Calculated properties

HISS run on an As vacancy near the interface of Al2O3 on As-terminated In0.5Ga0.5As(001), 1.1 Å into the In0.5Ga0.5As from interface 1, the upper As-terminated (001) face of In0.5Ga0.5As against Al2O3, at a site bonded to 1 Al + 1 Ga + 1 In (remark: one site in one model; one charge is only metastable; not converged with the cell's size; a charge may be bound only by the small cell; the same calculation in HSE06 missed its lab check) finished: transition level above valence band of In0.5Ga0.5As (+1/0) = 1.15 eV